Calculated properties

* Sc3Ga2B4Al3N12 (P3, trigonal): r²SCAN density 3.991 g/cm³, mean distance to the nearest neighbour 1.727 Å, lattice constant a 5.234 Å, lattice constant c 9.935 Å, mean distance from Ga to its 4 nearest neighbours 2.015 Å, mean distance from B to its 4 nearest neighbours 1.680 Å
* SrCaMg2O8 (P-1, triclinic): GGA-PBEsol density 3.673 g/cm³, mean distance to the nearest neighbour 1.726 Å, lattice constant a 5.033 Å, lattice constant b 5.161 Å, lattice constant c 5.297 Å, mean distance from Ca to its 6 nearest neighbours 2.330 Å
* YScAlInN4 (Pmm2): GGA-PBE density 5.630 g/cm³, mean distance to the nearest neighbour 2.203 Å, lattice constant a 3.274 Å, lattice constant b 4.615 Å, lattice constant c 6.476 Å, mean distance from In to its 6 nearest neighbours 2.295 Å
* Ag2Co2AlGaO6 (Pmm2, orthorhombic): GGA-PBE (remark: not the ground state) density 6.232 g/cm³, mean distance to the nearest neighbour 2.002 Å, lattice constant a 3.352 Å, lattice constant b 3.846 Å, lattice constant c 10.88 Å, mean distance from Ga to its 5 nearest neighbours 1.942 Å
* TaTi3O8 (Pmmm, orthorhombic): r²SCAN density 5.770 g/cm³, mean distance to the nearest neighbour 1.980 Å, lattice constant a 2.992 Å, lattice constant b 6.574 Å, lattice constant c 6.623 Å, mean distance from Ti to its 6 nearest neighbours 1.987 Å
* hafnium orthosilicate (Pmn21, orthorhombic): GGA-PBEsol density 7.402 g/cm³, mean distance to the nearest neighbour 1.860 Å, lattice constant a 2.980 Å, lattice constant b 9.139 Å, lattice constant c 4.457 Å, mean distance from Si to its 6 nearest neighbours 1.846 Å [experimental value: HfSiO4 (hafnon, zircon type, I41/amd): density 7 g/cm³]
* MoIrO4 (P21/c, monoclinic): GGA-PBEsol density 8.915 g/cm³, mean distance to the nearest neighbour 1.971 Å, lattice constant a 5.546 Å, lattice constant b 4.599 Å, lattice constant c 5.540 Å, β of the conventional cell 111.8 °
* TaV2C3 (Immm, orthorhombic): GGA-PBE density 8.965 g/cm³, mean distance to the nearest neighbour 2.108 Å, lattice constant a 3.031 Å, lattice constant b 4.299 Å, lattice constant c 9.066 Å, mean distance from Ta to its 6 nearest neighbours 2.172 Å
* MgCd2Zn3O6 (P31m, trigonal): GGA-PBE density 5.468 g/cm³, mean distance to the nearest neighbour 2.019 Å, lattice constant a 5.889 Å, lattice constant c 5.474 Å, mean distance from Cd to its 4 nearest neighbours 2.197 Å, mean distance from Mg to its 4 nearest neighbours 1.966 Å
* β-quartz germanium oxide: GGA-PBEsol density 3.519 g/cm³, mean distance to the nearest neighbour 1.739 Å, lattice constant a 5.383 Å, lattice constant c 5.902 Å, mean distance from Ge to its 4 nearest neighbours 1.739 Å [experimental value: GeO2 (phase not stated): density 4.28 g/cm³]
* Mg2AgLa (Fm-3m, cubic): GGA-PBEsol density 5.342 g/cm³, mean distance to the nearest neighbour 3.101 Å, lattice constant a 7.162 Å, mean distance from Mg to its 8 nearest neighbours 3.101 Å, mean distance from Ag to its 8 nearest neighbours 3.101 Å
* NbW3S4Te4 (R3m, rhombohedral): PBE+D3(BJ) density 8.530 g/cm³, mean distance to the nearest neighbour 2.522 Å, lattice constant a 6.757 Å, lattice constant c 18.95 Å, mean distance from W to its 6 nearest neighbours 2.572 Å, mean distance from Nb to its 6 nearest neighbours 2.607 Å
* ZrTiSi2O8 (P1): GGA-PBEsol density 2.091 g/cm³, mean distance to the nearest neighbour 1.678 Å, lattice constant a 5.644 Å, lattice constant b 5.646 Å, lattice constant c 9.298 Å, mean distance from Ti to its 4 nearest neighbours 1.804 Å
* LiCo3Fe3Si4 (R3m, rhombohedral): GGA-PBE density 6.032 g/cm³, mean distance to the nearest neighbour 2.353 Å, lattice constant a 4.877 Å, lattice constant c 18.58 Å, mean distance from Si to its 6 nearest neighbours 2.390 Å
* lithium tellurate (Cmcm, orthorhombic): GGA-PBEsol density 4.112 g/cm³, mean distance to the nearest neighbour 1.883 Å, lattice constant a 5.884 Å, lattice constant b 8.947 Å, lattice constant c 6.304 Å, mean distance from Te to its 4 nearest neighbours 1.841 Å [experimental value: Li2TeO4 (tetragonal, distorted inverse spinel, P4122): density 4.48 g/cm³ (measured density)]
* AlGa2P3 (Cmc21): GGA-PBE density 3.442 g/cm³, mean distance to the nearest neighbour 2.379 Å, lattice constant a 11.65 Å, lattice constant b 6.723 Å, lattice constant c 6.391 Å, mean distance from Ga to its 4 nearest neighbours 2.386 Å
* Al2InGa2P3As2 (Cm, monoclinic): GGA-PBE density 3.991 g/cm³, mean distance to the nearest neighbour 2.429 Å, lattice constant a 13.33 Å, lattice constant b 4.010 Å, lattice constant c 9.850 Å, β of the conventional cell 119.5 °
* Cd6SeS2Te3 (P31m, trigonal): GGA-PBEsol density 5.572 g/cm³, mean distance to the nearest neighbour 2.614 Å, lattice constant a 7.585 Å, lattice constant c 7.180 Å, mean distance from S to its 4 nearest neighbours 2.571 Å, mean distance from Se to its 4 nearest neighbours 2.683 Å
* MgTiO3 (C2/m): GGA-PBE density 3.719 g/cm³, mean distance to the nearest neighbour 1.911 Å, lattice constant a 11.28 Å, lattice constant b 2.967 Å, lattice constant c 6.623 Å, β of the conventional cell 104.6 ° [experimental value: MgTiO3 (rhombohedral, R-3): density 3.84 g/cm³]
* Ca3Ag (Pm-3m, cubic): GGA-PBE density 2.919 g/cm³, mean distance to the nearest neighbour 3.580 Å, lattice constant a 5.062 Å, mean distance from Ca to its 12 nearest neighbours 3.580 Å, mean distance from Ag to its 12 nearest neighbours 3.580 Å
* Ga4PN3 (P3m1): GGA-PBE density 5.304 g/cm³, mean distance to the nearest neighbour 2.016 Å, lattice constant a 3.370 Å, lattice constant c 11.20 Å, mean distance from N to its 4 nearest neighbours 2.020 Å, mean distance from P to its 4 nearest neighbours 2.275 Å
* Cd2TeSe (P-4m2, tetragonal): LDA density 5.942 g/cm³, mean distance to the nearest neighbour 2.665 Å, mean distance from Te to its 4 nearest neighbours 2.759 Å, mean distance from Se to its 4 nearest neighbours 2.634 Å
* MnNiAs2O6 (R3m, rhombohedral): GGA-PBEsol density 5.057 g/cm³, mean distance to the nearest neighbour 1.871 Å, lattice constant a 5.378 Å, lattice constant c 14.13 Å, mean distance from Mn to its 6 nearest neighbours 1.921 Å, mean distance from Ni to its 6 nearest neighbours 2.011 Å
* YGaSc2Al2N6 (C2): GGA-PBE density 4.891 g/cm³, mean distance to the nearest neighbour 2.099 Å, lattice constant a 5.388 Å, lattice constant b 9.556 Å, lattice constant c 5.381 Å, β of the conventional cell 108.7 °
* AlIn5Ga2N6As2 (Imm2, orthorhombic): GGA-PBEsol density 6.169 g/cm³, mean distance to the nearest neighbour 2.080 Å, lattice constant a 7.117 Å, lattice constant b 7.175 Å, lattice constant c 10.27 Å, mean distance from In to its 3 nearest neighbours 2.214 Å
* Ti3MoSe4Te3S (Pm, monoclinic): PBE+D3(BJ) density 6.211 g/cm³, mean distance to the nearest neighbour 2.550 Å, lattice constant a 6.048 Å, lattice constant b 3.379 Å, lattice constant c 12.70 Å, β of the conventional cell 90.73 °
* AuHgTeI (Pmma): GGA-PBEsol density 8.385 g/cm³, mean distance to the nearest neighbour 2.775 Å, lattice constant a 9.688 Å, lattice constant b 4.774 Å, lattice constant c 11.17 Å, mean distance from Au to its 5 nearest neighbours 2.944 Å
* TiMnIr2Br12 (C2): rev-vdW-DF2 density 5.528 g/cm³, mean distance to the nearest neighbour 2.504 Å, lattice constant a 12.34 Å, lattice constant b 11.07 Å, lattice constant c 6.455 Å, β of the conventional cell 99.69 °
* CdZn3S4 (Amm2, orthorhombic): GGA-PBEsol density 4.201 g/cm³, mean distance to the nearest neighbour 2.333 Å, lattice constant a 3.873 Å, lattice constant b 9.292 Å, lattice constant c 9.596 Å, mean distance from S to its 4 nearest neighbours 2.378 Å
* K4Na2Al2AsP3 (Cm, monoclinic): GGA-PBE density 2.229 g/cm³, mean distance to the nearest neighbour 2.813 Å, lattice constant a 16.24 Å, lattice constant b 6.368 Å, lattice constant c 6.702 Å, β of the conventional cell 114.2 °
* Cs2LiSbI5Br (Pm, monoclinic): GGA-PBE density 4.020 g/cm³, mean distance to the nearest neighbour 3.090 Å, lattice constant a 5.905 Å, lattice constant b 12.94 Å, lattice constant c 5.993 Å, β of the conventional cell 90.17 °
* D022 niobium trialuminide: GGA-PBE density 4.513 g/cm³, mean distance to the nearest neighbour 2.723 Å, mean distance from Al to its 12 nearest neighbours 2.835 Å [experimental value: NbAl3 (DO22, I4/mmm): density 4.5 g/cm³ (approximate)]